Simulation summary

| crystal | symmetry | method | elastic constant C44 [GPa] | Poisson's ratio (Hill average) | longitudinal speed of sound in a polycrystal [km/s] | transverse speed of sound in a polycrystal [km/s] | elastic Debye temperature [K] |
|---|---|---|---|---|---|---|---|
| Li₂TaPO₆ | R-3, No. 148 | PET-OMat-S (machine-learned potential) | 152.2 | 0.217 | 7.716 | 4.638 | 731.1 |